Computed values

[RPBE] Zr2NiP (space group P21/m), (012) surface: adsorption energy of N by RPBE = -1.71 eV, adsorption energy of O by RPBE = -2.14 eV, adsorption energy of N less that of O by RPBE = 0.43 eV
[RPBE] RhSbSc (space group No. 62), (101)-oriented surface, slab: large: adsorption energy of N by RPBE = -0.17 eV, adsorption energy of O by RPBE = -1.28 eV, adsorption energy of N less that of O by RPBE = 1.11 eV